| compound | symmetry | system | functional | calculated direct band gap [eV] |
|---|---|---|---|---|
| calcite-type InBO3 | R-3c | +1% [1-100] uniaxial strain | HSE06@PBE | 5.063 |